Calculated properties

When Cu<sub>2</sub>GaBSe<sub>4</sub> in I-4 is calculated with r²SCAN, averaged at 300 K, the ⟨m<sub>h</sub>*⟩ is 0.80 m_e. We ran r²SCAN on the sodium hafnium fluoride NaHfF<sub>5</sub> in R-3 and found that its V/N is 12 Å^3/atom. When the rubidium osmium rhenium oxide RbOsReO<sub>8</sub> in I-4 is calculated with r²SCAN, the theoretical density is 4.29 g/cm3, the energy above the lowest-energy combination of other phases is 28 meV/atom and the cohesive energy is 5.11 eV/atom. We ran r²SCAN+rVV10 on (NH<sub>4</sub>)<sub>3</sub>Si<sub>4</sub>H<sub>8</sub>Cl<sub>3</sub> in P2 and found that its theoretical density is 1.41 g/cm3, its energy above the lowest-energy combination of other phases is 27 meV/atom and its cohesive energy is 3.21 eV/atom. We ran r²SCAN+rVV10 on TlNbO3 in P4mm and found that its magnetization M is 0.0 μB/atom. We ran r²SCAN on the actinium thorium phosphide AcThP<sub>2</sub> in R-3m and found that its ΔE<sub>f</sub> is -1.7 eV/atom. When GeF2 in Pnma is calculated with the Bethe-Salpeter equation (on r²SCAN's bands), the first bright exciton's total oscillator strength is 8.50 per nm³, the exciton singlet–triplet splitting is 1247.7 meV, the E<sub>b</sub>^BSE (lowest singlet exciton) is 1.236 eV and the first bright exciton energy above S<sub>1</sub> is 35 meV. When Y2Cu6Zn11 in R-3m is calculated with r²SCAN, the ΔE<sub>f</sub> is -0.2 eV/atom.